formula, space group, case, functional, remark, result
"monoclinic Hf0.5Zr0.5O2, space group P21/c, with La on 12.5% and Mo on 6.25% of cation sites", -, "fully relaxed Hf13Zr13La4Mo2O64 supercell, one special quasi-random structure", HSE06 on r2SCAN+rVV10 geometries, not checked against measurements; the monoclinic phase is strongly distorted, computed band gap (counting any defect levels) 3.27 eV
α-cristobalite SiO2(101) surface with 2.4 trimethylsiloxy and 2.4 OH groups per nm², -, "loss peak (mostly the O-H stretch of OH bonded to Si) in the infrared difference spectrum (after less before, reacting groups only, field normal to the surface, 20 cm-1 line width) of the step O-H* + HfCl4 → O-HfCl3* + HCl, 1.6 nm² supercell", r2SCAN+rVV10, not checked against measurements; one of several forms of this termination; the product may have lower forms, "infrared intensity lost (per cell, as that of one line of the same height) 6.5 km/mol"
"I* on Si-terminated MnP-type RhSi(011), axes b < a < c, pre-covered by 20.2 Rh/nm²", -, 1.58 nm² surface supercell, optB88-vdW//rev-vdW-DF2, the same calculation in rev-vdW-DF2 missed its lab check on clean surfaces, adsorption energy (negative if bound) -3.57 eV; change in adsorption energy from the clean surface (positive if weaker) -1.03 eV
clean (100) face of germanium with p(2×2)-ordered buckled dimers, -, "band of the Ge-Cl stretch of Cl bonded to Ge (one mode per cell) at the reacting site after the step MoO2Cl2 → MoO2Cl* + Cl*, 1.3 nm² supercell", rev-vdW-DF2, the product may have lower forms, mean length of the stretching bonds 2.219 Å
pre-reaction complex of the gas-phase protolysis PtCl2(CO)2 + (CH3)2NNH2 → Pt(CH3N(CH3)NH)Cl(CO)2 + HCl, -, in the singlet electronic state, r2SCAN-D4//ωB97X-D3(BJ), not checked against measurements, enthalpy at 298 K relative to the separated reactants -39.1 kJ/mol
"TiO2:Sb (rutile, 4 Sb_Ti and 1 V_Ti in 16 formula units)", -, "lowest-energy arrangement found, stress-free, space group C2/m, axes of the ideal rutile cell with a ≤ b, single domain at 0 K, clamped strain", DFT (PBEsol), the same calculation in r2SCAN+rVV10 missed its lab check; the rutile cell can't hold a distortion that may lower it; undoped rutile TiO2 comes out much too soft, permittivity between fields of ±1 MV/cm (along b) 107; polarization induced by 1 MV/cm (along b) 9.34 μC/cm²; energy density stored at 1 MV/cm (along b) 3.57 J/cm³
CH3CH2OH* dissociation to CH3CH2O* + H* on CH2CHCHCH2/Ru(0001) with 2.0 CH2CHCHCH2 species/nm², -, 1.02 nm² surface supercell, rev-vdW-DF2, not checked against measurements, reaction energy (each species adsorbed separately) -0.71 eV
"loss of one H atom from adsorbed CH3OH to the Mo(321) surface, leaving CH3O* and H*, at a bromine precoverage of 6.3 atoms per nm²", -, 1.11 nm² surface supercell, rev-vdW-DF2, -, O-H distance in the transition state (breaking bond) 1.31 Å; magnitude of the transition state's imaginary frequency (rigid slab) 1397 cm-1; net Bader charge on the adsorbate in the transition state -0.41 e; zero-point correction to the forward barrier -0.19 eV
Co at the Σ3 (111)[1-10] symmetric tilt grain boundary (coherent twin) in fcc Rh, -, "substituting for Rh, 3.2 solute atoms per nm²", r2SCAN + Landauer transport, this method missed its lab check on pure metals' clean boundaries; what a magnetic solute adds depends strongly on the functional; may not be converged, specific resistance of one spin channel alone (spin up) 0.467 fΩ m²; specific resistance of one spin channel alone (spin down) 0.363 fΩ m²
indium phosphide, -, "Hf replacing In (Hf_{In}), minimum-energy configuration at every charge state", r2SCAN meta-GGA, -, "relaxation volume (charge +1, Fermi level at the valence band top) 2.0 Å³; relaxation volume (charge +1, Fermi level at the conduction band bottom) 15.7 Å³; slope of the formation energy with tensile biaxial strain in the (001) plane (charge +1, Fermi level at the valence band top) -8 meV/%; slope of the formation energy with tensile strain under uniaxial stress along [110] (charge +1, Fermi level at the valence band top) -4 meV/%"
H loss from Ta(NH)I3* to give TaNI3* and H* on the N-terminated (10-11) facet of epsilon-TaN, -, -, RPBE//rev-vdW-DF2, a pose with a barely broken bond is lower; further bonds break past the saddle, activation barrier from the adsorbed reactant 1.17 eV
gallium nitride, -, "S-vacancy pair (S_{N}–V_{Ga}), charge -1, spin 1/2, about C1 symmetry, nucleus: Ga with 4 N at 1.94 to 1.95 Å, 4.73 Å from the atom with the most spin", PBEsol on HSE06 geometries, the isotropic part lacks core polarization, isotropic ⁶⁹Ga hyperfine coupling a 5.58 MHz; axial ⁶⁹Ga hyperfine coupling b (A∥ = a + 2b) 1.84 MHz
amorphous Ga-Zn oxide (Ga:Zn = 2:1), -, "Ga atom (with a share of the trapped electrons; neighbours O at 1.87, 1.92 and 1.98 Å; nearest metal Ga at 2.56 Å; 1.45 Å from the defect) at an O vacancy (charge 0; the missing O was bonded to 2 Ga and 1 Zn; nearest metals Ga at 1.4 Å, Ga at 1.6 Å, Zn at 2.4 Å, Ga at 3.1 Å and Ga at 3.3 Å)", HSE06 on r2SCAN geometries, such values missed their lab check; a learned potential made the glass, quadrupole coupling C_Q of ⁷¹Ga -14.9 MHz; field-gradient asymmetry η 0.49
amorphous-phase Ga2O3, -, "Ga atom (with a share of the trapped electrons; neighbours O at 1.89, 1.92 and 1.98 Å; nearest metal Ga at 2.50 Å; 4.75 Å from the defect) at interstitial H (charge -1; as a hydroxyl; nearest metals Ga at 2.4 Å, Ga at 2.4 Å, Ga at 2.9 Å, Ga at 3.3 Å and Ga at 3.4 Å)", r2SCAN ΔSCF, "not checked against measurements; a learned potential made the glass; metals trap two of the electrons; includes a lasting rearrangement of the glass; without the cell's charged background, about 0.2 eV higher per unit of positive charge", core-level Ga 2p binding-energy shift (relative to its element's mean in the defect-free film) -0.58 eV
Cl diffusion along the coherent interface of Ir(111) with Ru(0001), -, "CSL-type match of 1:1 surface cells, in-plane rotation 0°, Ru strain 0.5% and 0.5%", DFT (PBEsol), the same calculation in r2SCAN missed its lab check; an idealized interface, energy of the substitutional Cl above the most stable state of Cl there 0.00 eV; energy of the pair of substitutional Cl and a vacancy on Ir sites above the most stable state of Cl there 0.74 eV
post-reaction adduct of the vapor-phase protonolysis Hf(N(CH3)2)4 + CH3OH → Hf(N(CH3)2)3(CH3O) + HN(CH3)2, -, in the singlet electronic state, PBE0-D3(BJ)//ωB97X-D3(BJ), not checked against measurements, enthalpy at 298 K relative to the separated reactants -129.5 kJ/mol
monoclinic Al7BN8, No. 8, "W replacing B (W_{B}), chemically ordered alloy, elemental reservoirs (Δμ_i = 0 for all species)", r2SCAN with HSE06 band edges, not checked against measurements, formation energy with Fermi level in mid gap 2.10 eV; most stable charge with Fermi level in mid gap 1 e
amorphous HfSiO4, -, "reaction Si-O + NH3 → Si-NH2 + H-O of one molecule with one Si-O bond, mean over 3 typical bonds", r2SCAN on r2SCAN+rVV10 geometries, "barely checked against measurements; a learned potential made the glass; probably about 0.2 eV too low, to judge by coupled cluster on molecules; the search is unsure in glasses with a metal; at some sites the attacked bond doesn't fully break; the search may have missed a lower form; at some sites a higher saddle may lie on the way", transition-state energy (relative to the free gas and the empty glass) 1.81 eV
a-In–Ga–Zn–O with cation ratio In:Ga:Zn = 5:1:3, -, "12 non-hydroxyl O atoms (those within 4 Å of the defect) at interstitial H (charge -1; as a hydroxyl; nearest metals Zn at 2.5 Å, Zn at 2.8 Å, In at 2.8 Å, In at 2.8 Å and Zn at 2.8 Å)", r2SCAN meta-GGA, "not checked against measurements; a learned potential made the glass; it may ionize in a larger cell; metals trap two of the electrons, and in HSE06 such forms are almost never as stable as charge +1; includes a lasting rearrangement of the glass; without the cell's charged background, about 0.2 eV higher per unit of positive charge", mean initial-state O 1s binding-energy shift (relative to the same atoms without the defect) 0.12 eV
Al(Me-amd)(C2H5) adsorbed on Al/Cu-terminated η2-CuAl(001) (axes b < c < a), -, "Me-amd: N,N'-dimethylacetamidinate", RPBE//rev-vdW-DF2, the same calculation in rev-vdW-DF2 missed its lab check, "formation energy (against Al(s), CH4(g), NH3(g) and H2(g)) 5.36 eV"
H_i close to the Si(111)–SiO2 boundary, -, "0.8 Å into the Si from interface 1, bonded to 2 Si at charge +1 and to 1 Si at charge -1, E_F at the Si VBM, vs. H2 molecules", r2SCAN meta-GGA, one site in one model; its depth differs with its charge; not checked against measurements, formation energy (charge -1) 2.16 eV
"bare, unpassivated (001) surface of the monoclinic polymorph of HfO2", -, "Ga atom (bonded to 3 C, and to O of the surface) of intact adsorbed GaEt3, adsorbate coverage of 0.95 per nm²", r2SCAN ΔSCF on r2SCAN+rVV10 geometries, "not checked against measurements; the surface is metastable, as it has a lower form", core-level Ga 2p3/2 binding-energy shift (relative to Ga bonded to 3 C in gaseous GaEt3) -0.88 eV; initial-state part of the Ga 2p3/2 shift (relative to Ga bonded to 3 C in gaseous GaEt3) 0.29 eV; final-state (screening) part of the Ga 2p3/2 shift (relative to Ga bonded to 3 C in gaseous GaEt3) -1.17 eV
the reaction Mo(NH3)P(PF3)* → MoP(PF3)* + NH3* on Mo/N-terminated β-Mo2N(001), -, -, harmonic transition-state theory on RPBE//rev-vdW-DF2, the program warned about an electronic state, "log10 of the backward rate constant in s⁻¹ (300 °C, per site at unit coverages) 9.1"
zinc-blende SiGe, No. 216, "Sn-vacancy pair (Sn_{Ge}–V_{Si}), an ordered alloy, charge -1, spin 1/2, about Cs symmetry, nucleus: Si with 4 Ge at 2.39 to 2.41 Å, 2.41 Å from the atom with the most spin, mean of 2 alike", PBEsol on HSE06 geometries, sensitive to the k-mesh, net spin on the atom (in its Voronoi cell) 0.030 electrons